- IrPd2Au3 (C2/m), -1.6% biaxial strain in the (100) plane: PET-OMAD-S (machine-learned potential) volume 15 Å³/atom
- NiCuO4 (#38): DFT (LDA) formation energy -0.7 eV/atom
- ordered Hf0.5Zr0.5N (#12), uniaxially strained by -1.2% along [010]: DFT (LDA) density of states within about 0.2 eV of the Fermi level 0.304 states/eV per atom
- ordered Ga0.5In0.5P0.5Sb0.5 (#160): PET-MAD-S 1.6 (machine-learned potential) lowest optical phonon at the zone centre (negative if imaginary) 51.52 cm⁻¹
- Fe3GaC (Pm-3m), spins ferromagnetic: DFT-PBE lattice constant a 3.769 Å, density 7.729 g/cm³, mean distance to the nearest neighbour 2.041 Å
- Ta6CN2 (P312), +0.8% biaxial strain in the (10-10) plane: r2SCAN+rVV10 density of states within about 0.2 eV of the Fermi level 0.288 states/eV per atom
- KBiCl4, 2D form, lattice fixed to that of AgBiCl4: DFT (LDA) ionization potential 7.8 eV
- ordered PbS0.75Se0.25 (#13): DFT-PBE (remark: doubtful) hole mass (harmonic mean over directions) 0.135 m_e
- TaNbN2 (P-6m2): DFT-PBE elastic constant C13 167.6 GPa, elastic constant C33 626.3 GPa, elastic constant C44 199.8 GPa, Poisson's ratio (Hill average) 0.241, longitudinal speed of sound in a polycrystal 7.166 km/s, transverse speed of sound in a polycrystal 4.188 km/s
- ordered Si0.5Ge0.5 (#166): PET-OMAD-S (machine-learned potential) shear modulus (Hill average) 44.63 GPa, Young's modulus (Hill average) 112.0 GPa, elastic constant C11 143.7 GPa, elastic constant C12 46.82 GPa, elastic constant C13 38.72 GPa, elastic constant C33 150.3 GPa
- cobalt monophosphide (#62): DFT-PBEsol density of states within about 0.2 eV of the Fermi level 0.518 states/eV per atom
- RuCu3 (#225): PET-OMat-S (machine-learned potential) lowest optical phonon at the zone centre (negative if imaginary) 161.0 cm⁻¹
- ordered Ba0.5Sr0.5Hf0.5Ti0.5O3 (#25), -4.5% biaxial strain in (001), no Poisson relaxation: DFT (LDA) mean distance to the nearest neighbour 2.030 Å, shortest distance from Hf to its first shell of neighbours 1.966 Å, longest distance from Hf to its first shell of neighbours 2.071 Å
- Ru2CoNiPt4 (#166), lattice fixed to that of Ru2CoNiAl4: WC magnetic moment 0.3 μB/atom
- PbSi4C3Ge2 (#160), under 8 GPa: DFT-r2SCAN density of states within about 0.2 eV of the Fermi level 0.159 states/eV per atom
- vanadium dioxide(R), under +0.75% shear between [001] and [110]: DFT-PBE mean distance to the nearest neighbour 1.923 Å, shortest distance from V to its first shell of neighbours 1.921 Å, longest distance from V to its first shell of neighbours 1.946 Å
- ZnAl2GeO6 (#187), under 4.5 GPa: r2SCAN+D3(BJ) lattice constant a 3.108 Å, lattice constant c 11.85 Å, density 4.821 g/cm³, mean distance to the nearest neighbour 1.835 Å, shortest distance from O to its first shell of neighbours 1.795 Å, longest distance from O to its first shell of neighbours 1.888 Å
- GeSi3 (P-4m2), +3.6% biaxial strain in the (100) plane: DFT-HSE06 calculated smallest direct gap 0.891 eV
- ordered Zr0.25Ti0.75Si (#6): LAK volume 16 Å³/atom
- AuCuAl (#156), under 9 GPa: AM05 calculated band gap 0.0 eV
- Tl2Te5 (#87): DFT (LDA) bulk modulus 23 GPa
- Cu2ZnSnO4 (#99), under 1 GPa: r2SCAN+D3(BJ) change in volume -2.902 %
- Ga2Al3N4As (R3m): DFT-PBE density of states within about 0.2 eV of the Fermi level 0.144 states/eV per atom
- HfSnSe4, 2D form: WC formation energy -0.8 eV/atom